DFT results

* CHCN* → CH* + CN* on Mo(110): rev-vdW-DF2 breaking C–C bond length in the transition state 1.97 Å, abs(ν_imag) at the TS, rigid slab 343 cm-1, net atomic Bader charges summed over the adsorbate in the transition state -1.93 e, ZPE difference between transition state and initial state -0.05 eV
* wz-AlN:Ca,Si with 8.33% Ca and 8.33% Si as percentages of all cation sites, (0001)-oriented film at +1% biaxial strain, single Al40Ca4Si4N48 special quasirandom structure: DFT (PBEsol) (remark: the same calculation in r2SCAN+rVV10 missed its lab check) thickness coupling coefficient kt² 10.6 %
* SrTl2 (P6_3/mmc), r2SCAN-relaxed structure: HSE06 + Boltzmann transport with a constant mean free path (remark: not checked against measurements) three-axis average of the transverse orbital MR at a field-mean free path product of 100 T nm 4.5 %, three-axis average of the transverse orbital MR at a field-mean free path product of 1000 T nm 130 %, longitudinal orbital MR ratio [ρ(B) − ρ(0)]/ρ(0) at Bℓ = 100 T nm, three-axis mean 1.9 %, longitudinal orbital MR ratio [ρ(B) − ρ(0)]/ρ(0) at Bℓ = 1000 T nm, three-axis mean 24 %
* F-doped amorphous In-Ga-O (one F_O, In:Ga = 2:1), where the host O had one 1.81 Å bond to Ga and two bonds to In of 2.14 and 2.28 Å: hybrid DFT (HSE06) (remark: a learned potential made the glass; not checked against measurements; one site in one model) (1-/1+) defect level below the bottom of the conduction band -1.57 eV
* dissociative electron attachment to gas-phase TaHF2 yielding TaF2⁻ + H: B2GP-PLYP-D3(BJ)//ωB97X-D3(BJ) (remark: not checked against measurements; a ground state's spin is unsure) thermodynamic threshold (T = 0 K) 1.72 eV
* a-InGaZnO4 obtained at a quenching rate of 270 K ps⁻¹, O atom (bonded to 2 In, 1 Ga and 1 Zn; to 1 In, 1 Ga and 1 Zn without the defect; 2.89 Å from the defect) at an O vacancy holding one H (charge +1; as H on metal; the missing O was bonded to 2 In and 2 Ga; nearest metals Ga at 1.9 Å, In at 2.2 Å, Ga at 2.6 Å, In at 2.8 Å and In at 3.5 Å): DFT (r2SCAN) (remark: not checked against measurements; a learned potential made the glass; without the cell's charged background, about 0.2 eV higher per unit of positive charge; with the core hole its sign may differ) initial-state ΔBE(O 1s) vs. the O mean in the defect-free film 0.17 eV, initial-state ΔBE(O 1s) vs. the same atom without the defect 0.51 eV
* F-for-O substitution at the (010)-plane 180° ferroelectric domain wall in o-phase (Pca2_1) Hf0.5Zr0.5O2, X_2^- mode changes sign across the DW, polar layers unshifted (locally Pbca), [001] layered cation ordering, q = +1, O_3c site at (0.25, 0.75, 0.25) in the nonpolar reference cell, 1 defect/53 Å² of DW, DW motion by O shifts across the cation plane: PBEsol on r2SCAN+rVV10 geometries (remark: not checked against measurements) domain-wall motion barrier without the defect, for the same wall area 0.729 eV
* the reaction CH3C(CH2)OH* → CH3C(CH)OH* + H* on Co/Si-terminated CoSi2(110): rev-vdW-DF2 (remark: not checked against measurements) reaction energy with each species adsorbed separately 0.16 eV